DFT results

TlAgCeF₆ (space group P3̄1c, No. 163); r2SCAN; nearest-neighbour bond length d(Ce–F): 2.17 Å; nearest-neighbour bond length d(Ag–F): 2.46 Å; nearest-neighbour bond length d(Tl–F): 2.78 Å
Yb₅Re₂O₁₂ (space group C2/m, No. 12); r2SCAN; absolute local spin moment on Yb including SOC: 0.72 Bohr magnetons; total spin moment (SOC included): 3.54 μB per formula unit
La₃RuPt₂ (space group P4/mmm, No. 123); r2SCAN; atomic volume: 24 Å³/atom
K₄U₃ZrS₈ (space group R3̄m, No. 166); r²SCAN+rVV10; nearest-neighbour bond length d(Zr–S): 2.67 Å; nearest-neighbour bond length d(U–S): 2.80 Å; nearest-neighbour bond length d(K–S): 3.11 Å